DFT results

Q: What does scalar-relativistic PBE0 give for the I–Bi pair (neutral atoms, isolated) (lowest electronic state found, head-on collision, by centre-of-mass energy) (remark: not checked against measurements; lacks spin-orbit coupling, which matters here)?
A: The distance of closest approach (at 1 eV) is 2.194 Å, the distance of closest approach (at 3 eV) is 2.096 Å, the distance of closest approach (at 10 eV) is 1.899 Å, the distance of closest approach (at 30 eV) is 1.645 Å and the distance of closest approach (at 100 eV) is 1.332 Å.

Task: estimate the scalar-relativistic CCSD(T) result for the Al–Sb pair (neutral atoms, isolated) (lowest electronic state found, head-on collision, by centre-of-mass energy) (remark: not checked against measurements).
Answer: distance of closest approach (at 1 eV) 1.931 Å, distance of closest approach (at 3 eV) 1.809 Å, distance of closest approach (at 10 eV) 1.587 Å, distance of closest approach (at 30 eV) 1.318 Å, distance of closest approach (at 100 eV) 1.020 Å and distance of closest approach (at 300 eV) 0.786 Å

Task: estimate the scalar-relativistic Hartree-Fock result for the Te–Bi pair (neutral atoms, isolated) (lowest electronic state found, head-on collision, by centre-of-mass energy) (remark: not checked against measurements; lacks spin-orbit coupling, which matters here).
Answer: distance of closest approach (at 1 eV) 2.292 Å, distance of closest approach (at 3 eV) 2.150 Å, distance of closest approach (at 10 eV) 1.909 Å, distance of closest approach (at 30 eV) 1.641 Å and distance of closest approach (at 100 eV) 1.327 Å

Task: estimate the scalar-relativistic PBE0 result for the La–Ir pair (neutral atoms, isolated) (lowest electronic state found, head-on collision, by centre-of-mass energy) (remark: not checked against measurements; lacks spin-orbit coupling, which matters here).
Answer: distance of closest approach (at 1 eV) 1.727 Å, distance of closest approach (at 3 eV) 1.691 Å, distance of closest approach (at 10 eV) 1.599 Å, distance of closest approach (at 30 eV) 1.451 Å, distance of closest approach (at 100 eV) 1.232 Å and distance of closest approach (at 300 eV) 1.013 Å